{"formula": "TaSbO4", "sg": "P-1, No. 2", "xc": "r2SCAN shifted to the HSE06 gap", "onset of direct absorption at 1 per μm [eV]": 3.87, "calculated onset above band gap [eV]": 0.09, "onset of direct absorption at 10 per μm [eV]": 4.21, "direct absorption at 589 nm [per μm]": 0.00, "efficiency of an ideal solar cell 0.5 μm thick by direct absorption [%]": 0.1}
{"formula": "Al2WTa", "sg": "Pm, No. 6", "xc": "DFT-r2SCAN", "field gradient Vzz (Ta) [×10²¹ V/m²]": 14.8, "field gradient's asymmetry (Ta)": 0.81, "quadrupole coupling size (Ta) [MHz]": 1132, "highest NQR line (Ta) [MHz]": 226, "field gradient Vzz (W) [×10²¹ V/m²]": 17.6, "field gradient's asymmetry (W)": 0.89}
{"formula": "SnMgAg2Te4", "sg": "I-4, No. 82", "xc": "r2SCAN+rVV10", "gap slope with pressure [meV/GPa]": 43.5, "calculated gap slope with log volume [eV]": -1.85, "calculated least direct gap slope with log volume [eV]": -1.85, "hydrostatic bulk modulus [GPa]": 42.6}
{"formula": "InCu2Y2", "sg": "Cmmm, No. 65", "xc": "DFT-r2SCAN", "elastic constant (C11) [GPa]": 98.5, "elastic constant (C12) [GPa]": 65.2, "elastic constant (C13) [GPa]": 74.1, "elastic constant (C22) [GPa]": 135, "elastic constant (C23) [GPa]": 38.5, "elastic constant (C33) [GPa]": 94.3}